Computed values

Within r2SCAN, MoNi4 intermetallic (space group I4/m) is found to have a formation energy of -0.04 eV/atom. EuPd3 intermetallic (space group Pm-3m) was studied in PBEsol, where its formation energy equals -0.57 eV/atom.